Ta6Cr5Al [Immm] was studied in r²SCAN, where its single-crystal elastic constant C11 equals 323 GPa, its single-crystal elastic constant C12 equals 155 GPa, its single-crystal elastic constant C13 equals 169 GPa, its single-crystal elastic constant C22 equals 322 GPa, its single-crystal elastic constant C23 equals 137 GPa and its single-crystal elastic constant C33 equals 302 GPa.
ThTaN3 [Pm-3m] was studied in r²SCAN, where its band gap Eg neglecting spin-orbit coupling (r2SCAN) equals 0.40 eV.